Calculated properties

r²SCAN predicts that Zn2SnSe4 (I-4) (under 6 GPa) has an ε(0) of 10.4.